Crystal; Symmetry; Theory; Result
HfSnO4; P2/c; G0W0@r²SCAN; "onset energy of fast electron-initiated impact ionization (G0W0) 10.09 eV; calculated G0W0 quasiparticle gap used in the ionisation rate calculation 5.74 eV; onset of fast hole impact ionization (II) in one-shot GW 16.0 eV; G0W0 electron lifetime at 15 eV above the CBM 1.86 fs"
wolframite-type gallium tantalate; -; r2SCAN; lattice thermal conductivity along the most conductive direction at 300 K (BTE, r2SCAN) 11.62 W/m-K
Ti2Ni; Fd-3m, cubic; r2SCAN; "G 51 GPa; Young modulus 137 GPa"
GeSiS4; I-4, tetragonal; HSE06; calculated Eg 3.5 eV